1. In4NP2As (space group Pm), Sn substituting for As, 1 in 4: GGA-PBEsol ΔE<sub>sub</sub> 1.3 eV
2. La3TiSb5 (space group P63/mcm), Zr substituting for Ti, 1 in 4: r²SCAN ΔE<sub>sub</sub> -0.6 eV
3. monoclinic ordered GaTe<sub>0.125</sub>Se<sub>0.375</sub>S<sub>0.5</sub> (space group Pm, #6), S-site P (P<sub>S</sub>) (site 1 of 4), 1/8 substitution: LDA (remark: doubtful: it includes the strain energy of another functional's geometry) ΔE<sub>sub</sub> 1.6 eV
4. Ba2AgO3 (space group Immm), Sb substituting for Ag, 1 in 5: MACE-MPA-0 (machine-learned potential) ΔE<sub>sub</sub> -2.2 eV